First-principles data

Sr4Br3ClI4 (space group P1) by LDA (remark: doubtful: it includes the strain energy of another functional's geometry) => mixing enthalpy with respect to C2/m SrBrI and C2/m SrClI 11.72 meV/atom